First-principles data

Sr3PdAs4 (space group Immm) / r2SCAN / longest distance from Pd to its first shell of neighbours 2.507 Å
HfNb5Pd2 (space group Immm) / r2SCAN / longest distance from Pd to its first shell of neighbours 3.108 Å
V$_5$Pd (space group Cmmm, #65), at 1.5 GPa / r2SCAN / longest distance from Pd to its first shell of neighbours 2.992 Å / change in volume -0.733 %
B19 TiPd (space group Pmma, #51), -1.2% biaxial strain in the (100) plane / r2SCAN / longest distance from Pd to its first shell of neighbours 2.939 Å / strain normal to the (100) plane 1.341 %
W$_2$AuPd$_3$ (space group Pmm2, #25), +0.8% uniaxial strain along [001] / r2SCAN / longest distance from Pd to its first shell of neighbours 2.888 Å / mean transverse strain -0.226 %
YPd (space group Cmcm), -2.4% uniaxial strain along [010] / r2SCAN / longest distance from Pd to its first shell of neighbours 3.027 Å / mean transverse strain 0.916 %
NbPd$_2$ (space group Immm, #71), at 2 GPa / r2SCAN / longest distance from Pd to its first shell of neighbours 2.816 Å / change in volume -0.930 %
PdNi$_2$AgSn$_2$ (space group Cmmm, #65), +0.8% biaxial strain in the (100) plane / r2SCAN / longest distance from Pd to its first shell of neighbours 2.714 Å / strain normal to the (100) plane -0.934 %